{"compound": "ordered Sn0.5Ge1.5SiN4", "space_group": "No. 6", "method": "MACE-MPA-0 (machine-learned potential)", "formation energy [eV atom⁻¹]": -0.37}
{"compound": "SnSSe", "system": "sheet, +1.5% uniaxial strain in its plane, at right angles to a shortest lattice vector", "method": "MS2", "E_vac − E_VBM [eV]": 6.36}
{"compound": "TiTaSi", "space_group": "Pnma", "method": "AM05", "formation energy [eV atom⁻¹]": -0.66}
{"compound": "Sr3HfTi2O9", "space_group": "No. 123", "system": "(100) in-plane biaxial strain of -0.5%", "method": "PBEsol", "volume per atom [Å^3/atom]": 12.4}
{"compound": "CdTe", "space_group": "No. 194", "method": "PBE", "calculated density [g cm⁻³]": 6.845, "average nearest-neighbor distance ⟨dNN⟩ [Å]": 3.076, "a-axis length [Å]": 4.336, "unit cell dimension c [Å]": 7.152, "mean distance between the cadmium site and the 8 closest atoms [Å]": 3.201, "experimental value": "CdTe (cubic, F-43m): density 5.87 g/cm³ (300 K)"}
{"compound": "ordered Ta0.5Nb0.5C", "space_group": "No. 123", "method": "LDA", "remark": "doubtful", "Fermi velocity averaged over the Fermi surface [10⁵ m/s]": 8.436}
{"compound": "Co2RuSi6", "space_group": "P-3m1", "method": "LDA", "electronic density of states near the Fermi level (within about 0.2 eV) [states/eV per atom]": 0.342}
{"compound": "Y2AlN3", "space_group": "No. 146", "method": "HSE06@PBE", "theoretical Eg [eV]": 3.65}
{"compound": "InBNSb", "space_group": "No. 8", "method": "PBE+D3(BJ)", "formation energy [eV atom⁻¹]": 0.39}
{"compound": "FeCl2", "space_group": "No. 12", "method": "WC", "remark": "not the ground state", "largest atomic spin magnetic moment [μ_B]": 3.464, "experimental value": "FeCl2 (CdCl2 type, R-3m): ordered moment 4.5 μB (for Fe, extrapolated to 0 K)"}
{"compound": "Zr2TiSSe5", "space_group": "Cm", "system": "at 4 GPa", "method": "r²SCAN", "remark": "doubtful", "electronic density of states near the Fermi level (within about 0.2 eV) [states/eV per atom]": 0.076}
{"compound": "HfMoN2", "space_group": "No. 164", "system": "(0001) in-plane biaxial strain of -1%", "method": "LDA", "a-axis length [Å]": 2.879, "unit cell dimension c [Å]": 5.759, "calculated density [g cm⁻³]": 12.15, "average nearest-neighbor distance ⟨dNN⟩ [Å]": 2.184, "minimum distance from Hf to its nearest neighbors [Å]": 2.230, "longest Hf–neighbour distance in the first coordination sphere [Å]": 2.230}
{"compound": "GaAlO3", "space_group": "No. 31", "method": "PBE+D3(BJ)", "remark": "doubtful", "hole conductivity effective mass (directional harmonic mean) [m₀]": 2.540}
{"compound": "TiVO4", "space_group": "I-4m2", "method": "LDA", "net magnetization [Bohr magnetons per atom]": 0.16}
{"compound": "Sn5MgO6", "space_group": "P4mm", "system": "+1.5% biaxial strain in the (001) plane", "method": "r2SCAN+D3(BJ)", "theoretical Eg [eV]": 0.80}
{"compound": "ordered Ta0.5Nb0.5N", "space_group": "No. 156", "system": "at 10 gigapascals", "method": "r²SCAN", "a-axis length [Å]": 3.102, "unit cell dimension c [Å]": 18.10, "calculated density [g cm⁻³]": 9.974, "average nearest-neighbor distance ⟨dNN⟩ [Å]": 1.952}
{"compound": "W3Ge2Si4", "space_group": "I4/mmm", "system": "+0.75% biaxial strain in the (001) plane", "method": "LDA", "electronic density of states near the Fermi level (within about 0.2 eV) [states/eV per atom]": 0.148}
{"compound": "Ru2PtCuAl2", "space_group": "No. 115", "method": "PBEsol", "net magnetization [Bohr magnetons per atom]": 0.19}
{"compound": "NbMo3S8", "space_group": "No. 25", "system": "uniaxial strain ∥ [001]: +3%", "method": "GFN1-xTB (tight binding)", "remark": "doubtful: it relaxed to a cell whose proportions differ from the given one's by over 8%", "electronic density of states near the Fermi level (within about 0.4 eV) [states/eV per atom]": 0.317, "E_strain [meV atom⁻¹]": 6.085, "stress along the uniaxial loading direction (positive for tension) [GPa]": 3.548}
{"compound": "Ti3PtSi4", "space_group": "Pm", "system": "+1% uniaxial strain along [001]", "method": "PBEsol", "electronic density of states near the Fermi level (within about 0.2 eV) [states/eV per atom]": 0.630}
{"compound": "Cu2ZnSnS4", "space_group": "I-4", "method": "WC", "theoretical minimum direct band gap [eV]": 0.195}
{"compound": "ordered Sn3P0.5As1.5", "space_group": "No. 166", "system": "at 0.5 gigapascals", "method": "PBEsol", "remark": "doubtful", "electronic density of states near the Fermi level (within about 0.2 eV) [states/eV per atom]": 0.283}
{"compound": "ordered LuGa0.5Al0.5O3", "space_group": "No. 146", "method": "PBE", "remark": "doubtful", "mean distance between the lutetium site and the 6 closest atoms [Å]": 2.266}
{"compound": "Co3Ge2Se2", "space_group": "No. 166", "system": "uniaxial strain ∥ [0001]: -1.2%", "method": "PBEsol", "theoretical Eg [eV]": 0.00}
{"compound": "Ga6AsSb5", "space_group": "No. 8", "method": "PET-OMAD-S (machine-learned potential)", "modulus of rigidity (Hill average) [GPa]": 27.85, "E_VRH [GPa]": 70.46, "Hill-averaged Poisson ratio": 0.265, "empirically predicted hardness HV [GPa]": 4.205, "polycrystalline longitudinal sound velocity [km/s]": 3.963, "polycrystalline transverse sound velocity [km/s]": 2.240}
{"compound": "InNbO4", "space_group": "No. 115", "system": "at 6 gigapascals", "method": "PBEsol", "hole conductivity effective mass (directional harmonic mean) [m₀]": 1.501}
{"compound": "rutile SnO2", "space_group": "No. 136", "method": "PBE", "bulk elastic modulus [GPa]": 152, "experimental value": "bulk modulus 200 GPa (cassiterite, isothermal)"}
{"compound": "YAg3Si2", "space_group": "P6/mmm", "method": "PBEsol", "calculated density [g cm⁻³]": 7.154, "average nearest-neighbor distance ⟨dNN⟩ [Å]": 2.696, "a-axis length [Å]": 5.545, "unit cell dimension c [Å]": 4.085, "mean distance between the yttrium site and the 18 closest atoms [Å]": 3.363}
{"compound": "Fe2Co3Pt3", "space_group": "No. 99", "method": "PET-OMat-S (machine-learned potential)", "stiffness matrix element C44 [GPa]": 121.7}
{"compound": "Ge6SeTe5", "space_group": "No. 8", "method": "r²SCAN", "volume per atom [Å^3/atom]": 27.3}
{"compound": "AlCd2InO5", "space_group": "No. 194", "system": "cell parameters taken from ScCd2InO5", "method": "LDA", "theoretical minimum direct band gap [eV]": 0.190}
{"compound": "Sn4Ge7Si", "space_group": "No. 156", "system": "shear strain of +0.75% between the [0001] and [11-20] directions", "method": "PBEsol", "E_strain [meV atom⁻¹]": 0.132, "σ_shear [GPa]": 0.215}